## Ag-doped Σ9 (114)[1-10] symmetric tilt grain boundary of fcc Cu, 1 solute atom per 1.08 nm²
RPBE results
remark: the same calculation in r2SCAN missed its lab check
segregation energy at the preferred site with respect to the substitutional position in bulk Cu (negative = exothermic): -0.41 eV